DFT results

With r2SCAN+U, with HSE06's ε∞, we obtain for MgMo2O4 (space group Fd-3m) a largest longitudinal piezoelectric voltage coefficient of 0.0 mV m/N, a largest coupling of a longitudinal thickness vibration of 0.0 %, a largest coupling of a shear thickness vibration of 0.1 % and a largest harvesting figure e31,f²/ε of 0.1 GPa. Calculations on trigonal LiMnVF6 (space group P321, No. 150) with r2SCAN+U, with PBEsol+U's ε∞ yield a largest longitudinal piezoelectric voltage coefficient of 36.6 mV m/N, a largest coupling of a longitudinal thickness vibration of 0.1 %, a largest coupling of a shear thickness vibration of 1.2 % and a largest harvesting figure e31,f²/ε of 1.0 GPa. With r2SCAN+U, with HSE06's ε∞, we obtain for CrSnSbO6 (space group P42nm) a largest longitudinal piezoelectric voltage coefficient of 2.1 mV m/N, a largest coupling of a longitudinal thickness vibration of 0.0 %, a largest coupling of a shear thickness vibration of 0.0 % and a largest harvesting figure e31,f²/ε of 0.0 GPa.